Calculated properties

* α-cristobalite SiO2(101) with 4.9 single silanols per nm², band of the bend of OH bonded to La and Si (the highest in wavenumber of 3 such; one mode per cell) at the reacting site before the step La-O-H* + Hf(NMe2)4 → La-O-Hf(NMe2)3* + HNMe2 (earlier: LaCp3 binds at O-H and loses Cp as CpH, then H2O replaces the grafted group's Cp with OH, releasing CpH (twice)), 1.6 nm² cell: rev-vdW-DF2 (remark: not checked against measurements; other bonds also changed, which the equation doesn't show) infrared intensity I⊥ (per cell, field perpendicular to the surface plane) 46 km/mol